{"compound": "a-Be0.8Y0.2O1.1/GaAs", "method": "DFT (r2SCAN)", "remark": "a learned potential made the glass; this method failed its lab check", "insulator density [g cm⁻³]": 3.350, "electronic dielectric constant of the gate insulator": 3.022}
{"compound": "GaPSb (93.75% Sb)/AlPSb (87.5% Sb) heterojunction, strained to InP (001)", "method": "HSE06 + SOC", "CBM of the second layer relative to the first layer [eV]": -0.064, "VBM of the first layer relative to the second layer [eV]": 0.513, "computed Eg(first layer) [eV]": 0.714, "computed Eg(second layer) [eV]": 1.163}